Calculated properties

r2SCAN predicts that a (11$\bar{2}$0)-oriented surface of GaO$_3$Sc (space group P6$_3$cm, no. 185) has an ionization potential of 6.68 eV. r2SCAN, for the best-conducting or the mean polarisation predicts that Y4MnGa12 (space group Im-3m, #229) has an energy of the lowest plasmon for the best-conducting or the mean polarisation of 14.33 eV. r2SCAN+rVV10 predicts that a (001)-oriented surface of Bi$_2$O$_2$Te (space group I4/mmm, no. 139) (remark: may be polar) has a surface energy of 1.17 J/m². Boltzmann equation in r2SCAN, with Ga's mass set to 27 predicts that GaAl4Sb5 (space group I-4) (temperature: 300, mass of: Ga, mass: 27.0) has a mean lattice thermal conductivity at 300 K by the Boltzmann equation in r2SCAN, with one element's mass changed of 50.95 W/(m K), a lattice thermal conductivity in its best direction at 300 K by the Boltzmann equation in r2SCAN, with one element's mass changed of 51.38 W/(m K), a lattice thermal conductivity in its worst direction at 300 K by the Boltzmann equation in r2SCAN, with one element's mass changed of 50.08 W/(m K), a ratio of the best direction's lattice thermal conductivity to the worst's at 300 K by the Boltzmann equation in r2SCAN, with one element's mass changed of 1.03, a mean lattice thermal conductivity with one isotope of each element at 300 K by the Boltzmann equation in r2SCAN, with one element's mass changed of 52.98 W/(m K) and a mean width of the phonons, as a share of their frequency, at 300 K by the Boltzmann equation in r2SCAN, with one element's mass changed of 0.19 %. HSE06 predicts that γ-Ca$_2$O$_4$Si (space group Pnma, no. 62) has a computed band gap of 5.92 eV. r2SCAN predicts that N$_4$TiZr$_3$ (space group R$\bar{3}$m, no. 166) has a resistivity at 300 K of a square wire 8 nm wide in r2SCAN, with any correction for spin-orbit coupling of 31.9 μΩ cm, a Drude lifetime of the electrons at 300 K in r2SCAN, with any correction for spin-orbit coupling of 4.6 fs, a phonon-limited resistivity at 77 K by Ziman's formula in r2SCAN, with any correction for spin-orbit coupling of 2.09 μΩ cm, a plasma energy in r2SCAN, with any correction for spin-orbit coupling of 7.03 eV, a rise of the phonon-limited resistivity with temperature at 300 K in r2SCAN, with any correction for spin-orbit coupling of 0.419 % per K and a ratio of the highest to the lowest resistivity by direction of 1.06. HSE06 gives AsFMnSr (space group P4/nmm, no. 129) a birefringence at 193 nm on HSE06's bands of 0.402 and a refractive index at 193 nm on HSE06's bands of 1.95. r2SCAN predicts that beta-MoSi$_2$ (space group P6$_2$22, no. 180) has a density of 6.33 g/cm³, an energy above competing phases of 30 meV/atom and a cohesive energy of 5.43 eV/atom. In experiments on it, the density is 6.32 g/cm³ (β, CrSi2 type). phonons at Γ and the response to a field (r2SCAN+rVV10) gives rock-salt MgS (space group Fm-3m) a static permittivity, as AMSET was given it of 13.8 and a polar phonon's effective energy of 51 meV. r2SCAN gives C$_2$In$_3$La$_9$ (space group P$\bar{3}$m1, no. 164) (remark: the magnetic order is undecided) a largest atomic moment of 0.04 μB, a magnetisation of 0.03 T and a size of the spin polarisation at Fermi level of 7 %. r2SCAN+D4, for the best-conducting or the mean polarisation predicts that BiTe$_3$Y$_4$ (space group I4/mmm, no. 139) (remark: above a zero of ε1 at 1.68 eV that is too damped to count) has an energy of the lowest plasmon for the best-conducting or the mean polarisation of 15.67 eV. r2SCAN predicts that a (110)-oriented surface of Hf$_5$Si$_4$ (space group P4$_1$2$_1$2, no. 92) has a surface energy of 1.97 J/m².